formula  space group  case  functional  remark  result
α-Si3N4  P31c  Er on Si's site, on the 6c site with 4 N neighbours at a mean 1.74 Å  r²SCAN  -  closest erbium–nitrogen distance, charge state +1 2.15 Å; displacement of Er from the lattice site in charge state +1 1.91 Å; closest erbium–nitrogen distance, charge state 0 2.17 Å; displacement of Er from the lattice site in charge state 0 1.95 Å; closest erbium–nitrogen distance, charge state -1 2.07 Å; displacement of Er from the lattice site in charge state -1 0.18 Å
free-standing ZrO2 slab (parent phase: polar orthorhombic Pca21, orientation: (100), cation layers: 2)  -  polar c axis, 2 O replaced with F (2 F per O) on each face of a 26 Å² surface cell  r2SCAN+rVV10  the same calculation in HSE06 missed its lab check; the k-mesh can miss a band edge  ionization energy from the bulk VBM averaged over both surfaces 9.62 eV
gas-phase dissociative ionization e⁻ + SnHEt3 → SnEt3 + H⁺ + 2 e⁻  -  -  ωB97M-V//ωB97X-D3(BJ)  not checked against measurements  thermodynamic threshold (T = 0 K) 16.67 eV
single Mn atom on free-standing monolayer 1H-WSe2 with one Se of the top layer substituted by O  -  adsorption geometry, approach from the underside  r2SCAN+rVV10  -  Mn Bader charge 0.62 e; Hirshfeld spin population of Mn, N↑ − N↓ 5.25 Bohr magnetons; total magnetisation 5 Bohr magnetons; d_min(Mn–Se) 2.63 Å
4H-SiC  P63mc, hexagonal  carbon vacancies, 4H polytype, C(h) site, q = +2, no phonon-carrier scattering, defect concentration 1×10²⁰ cm⁻³, directionally averaged  HSE06 (partly with r2SCAN force constants) + T-matrix and Boltzmann transport  the same calculation in r2SCAN missed its lab check on dopants that give free carriers; the defect's scattering is probably a little low; from a small supercell, whose images affect the defect strongly; a lower structure may have been missed; this charge state may not be the stable one  reduction in lattice thermal conductivity at 300 K 60 %; thermal resistivity increment ΔW (300 K) 3.1 m K/kW
two-dimensional GeS monolayer with the SnS-type lattice  -  uniform polarization reversal at fixed lattice  HSE06 on r2SCAN+rVV10 geometries  not checked against measurements; not at this method's own saddle  polarisation switching barrier 570.26 meV per 4-atom cell
gaseous NbCl5(PH3)⁻  -  doublet, anion of: pentachloro(phosphine)niobium  ωB97X-D3(BJ)  -  q_Hirshfeld(Nb) 0.49 e; lowest Hirshfeld partial charge on any Cl atom -0.36 e; highest q_Hirshfeld among the Cl atoms -0.28 e; Hirshfeld charge of the phosphine ligand 0.11 e; Hirshfeld spin density on Nb 0.77; lowest Hirshfeld spin population on a single Cl atom 0.00
Ir  Fm-3m, cubic  under uniaxial tension along [210], all other stress components relaxed  r²SCAN  -  stored elastic energy at 1% elongation 2.5 meV/atom; stored elastic energy at 2.5% elongation 14.7 meV/atom; stored elastic energy at 5% elongation 54.3 meV/atom; stored elastic energy at 7.5% elongation 112.0 meV/atom
gas-phase ion-pair formation e⁻ + Mo(C4H6)(CO)3 → Mo(CO)3⁻ + 1,3-C4H6⁺ + e⁻  -  ligand: butadiene  r2SCAN-D4//ωB97X-D3(BJ)  not checked against measurements  thermodynamic threshold (T = 0 K) 9.59 eV
reaction Ru(PhEt)(chd)* → Ru(cyclo[CH2CHCHCHCHCH])(PhEt)* + H* on Ru(0001) precovered with 7.5 O per nm²  -  1.59 nm² cell, PhEt: ethylbenzene, chd: 1,3-cyclohexadiene  rev-vdW-DF2  -  breaking C-H bond distance at the TS 1.51 Å; magnitude of the TS imaginary frequency with the slab atoms held fixed 692 cm-1; Bader charge on the adsorbate in the transition state (net) 0.64 e; ZPE correction to the forward barrier -0.06 eV
Co at the coincidence interface of Cu(111) with Ta-terminated trigonal Ta2N(0001)  -  one solute atom per 0.72 nm², matched at 13:9 surface cells, rotated by 13.9°, Ta2N strained by -1.2% and -1.2%  r²SCAN  not checked against measurements; an idealized interface, with no sites tried inside the Ta2N; the conductor would break within itself first  free-surface segregation energy of a solute from a substitutional site in bulk Cu to the Cu fracture surface (negative if bound) 0.01 eV
transition state of the gas-phase oxygen transfer Co(CO)3 + N2O → CoO(CO)3 + N2  -  doublet path, step 2 of 2  ωB97X-D3(BJ)  spin-contaminated  magnitude of the imaginary wavenumber 554 cm-1; Σq_Hirshfeld (atoms of reactant 1) 0.32 e; net unpaired spin population on the atoms from the first reactant 0.10